Task: estimate the r2SCAN+rVV10 result for Hg2CdSe3 (Cc).
Answer: crystal elongation from the Wulff construction 1.01, Wulff shape flatness 1.018, mean surface energy of the equilibrium morphology 0.36 J/m2, energy of formation of a 5 nm nanocrystal -0.305 eV per atom and Wulff crystal sphericity 0.91

Q: What does HSEsol give for LiTl7Sn8P8S32 (P1)?
A: The E_form is -0.46 eV per atom.

Task: estimate the derived from a search for surface states (r2SCAN) result for CaThN2 (R-3m).
Answer: fraction of the bulk semilocal band gap retained at the surface 92 %

Task: estimate the r²SCAN result for the (013) face of Dy2Ni2Cu (Immm) (no spin).
Answer: surface energy σ 1.36 J/m2

Q: What does r2SCAN, against HSE06's band edges give for Ir on Ti's site in Zr2TiO6 (P42/mnm)?
A: The donor transition level below the conduction band minimum is 2.43 eV, the acceptor level above the VBM is 2.36 eV and the depth of the deepest CTL from the closest band edge is 1.84 eV.

Task: estimate the r²SCAN result for AgIrS2 (P21/m).
Answer: density ρ 7.71 g/cm3, E_hull (compound itself excluded from the hull) -3 meV atom⁻¹ and cohesive energy of the solid 4.37 eV per atom

Task: estimate the r²SCAN result for NaCuZnGa3 (C2/m).
Answer: E_form -0.14 eV per atom

Q: What does GGA-PBEsol give for Lu4SiS3 (I4/mmm)?
A: The density ρ is 8.71 g/cm3, the E_hull (compound itself excluded from the hull) is -16 meV atom⁻¹ and the DOS(E_F) is 0.29 per eV per atom.

Q: What does r2SCAN+rVV10 give for the (001) face of MgCl6 (C2/m)?
A: The surface energy σ is 0.11 J/m2.

Q: What does r2SCANh give for a neutral missing platinum atom in Ca2Pt3Si (R-3m) (Pt-rich)?
A: The defect formation energy is 2.39 eV.

Q: What does r²SCAN give for Hf5Zr5Ga6 (Amm2)?
A: The K_0 is 122 GPa.

Task: estimate the HSE result for MnBe8Si7As12P4 (P1).
Answer: calculated band gap 0.00 eV

Task: estimate the DD-r2SCANH with spin-orbit coupling result for MgGa2SnN4 (I-42m).
Answer: bandgap difference (lowest direct − fundamental, DD-r2SCANH) 0.00 eV

Task: estimate the r²SCAN result for Li12Pa3NbSe16 (C2).
Answer: net magnetization 0.00 μ_B/atom

Task: estimate the r²SCAN result for the (001) face of La4Ir (I41/amd).
Answer: work function φ 2.65 eV

Task: estimate the r2SCAN+rVV10 result for the (001) face of Sc5CN4 (I4/m).
Answer: work function φ 4.21 eV